Computed values

Within OFR2, MoNi3 (Pm-3n) is found to have an energy per atom referenced to the I4/mmm structure of 32.76 meV per atom.
hcp In (No. 194) (unrelaxed symmetry: Cmcm) was studied in sX-LDA (remark: doubtful: it includes the strain energy of another functional's geometry), where its energy per atom referenced to the I4/mmm structure equals 8.03 meV per atom.
Within SevenNet-l3i5 (machine-learned potential), Ni3W (No. 223) is found to have an energy per atom referenced to the I4/mmm structure of 111.3 meV per atom.
NiCu3 (Cmmm) was studied in hybrid DFT (HSE06) (remark: doubtful: it includes the strain energy of another functional's geometry), where its energy per atom referenced to the I4/mmm structure equals 0.30 meV per atom.